PET-OMat-S (machine-learned potential) run on hexagonal intermetallic Co3Cu (P-6m2) finished: B_0 = 167 GPa
HSE06 hybrid DFT run on tetragonal intermetallic MoCo2Cu (I4/mmm) finished: B_0 = 262 GPa
PET-OMat-S (machine-learned potential) run on monoclinic Ir2PtGe4 (iridium platinum germanide) (C2/m) finished: B_0 = 109 GPa
DFT (PBEsol) run on Ca4Ag16Bi3Sb (P-43m) finished: B_0 = 80 GPa
DFT (PBEsol) run on cubic intermetallic ZnInSn (F-43m) finished: B_0 = 53 GPa
SevenNet-0 (machine-learned potential) run on orthorhombic intermetallic SrMg5Pd2 (Immm) finished: B_0 = 46 GPa
DFT (PBEsol) run on Fe2Pd8Ag (C2/m) finished: B_0 = 186 GPa
MACE-MPA-0 (machine-learned potential) run on NbCoSi (P-62m) finished: B_0 = 220 GPa
MACE-MPA-0 (machine-learned potential) run on tetragonal CdSnSb2 (cadmium tin antimonide) (I-42d) finished: B_0 = 40 GPa
SevenNet-l3i5 (machine-learned potential) run on orthorhombic intermetallic Pd4AgHg2 (Immm) finished: B_0 = 126 GPa
DFT (PBEsol) run on tetragonal intermetallic Hf5NbRu4 (P4/mmm) finished: B_0 = 193 GPa
DFT (PBEsol) run on CaIrGaAl (R3m) finished: B_0 = 76 GPa